Calculated properties

Within DFT (r2SCAN), an O atom (bonded to 2 In, 1 Ga and 1 Zn; 3.81 Å from the defect) at interstitial H (charge -1; as a hydroxyl; nearest metals Ga at 2.3 Å, Ga at 2.4 Å, Ga at 2.7 Å, Zn at 2.7 Å and Zn at 2.7 Å) in am-InGaZnO<sub>4</sub> (remark: not checked against measurements; a learned potential made the glass; the structure isn't a minimum in HSE06; it may ionize in a larger cell; metals trap two of the electrons, and in HSE06 such forms are almost never as stable as charge +1; includes a lasting rearrangement of the glass; without the cell's charged background, about 0.2 eV higher per unit of positive charge; with the core hole its sign may differ) is found to have an initial-state O 1s core-level binding energy shift relative to the O average in the defect-free film of 0.81 eV and a defect-induced initial-state shift in the O 1s binding energy of the same atom of 0.04 eV.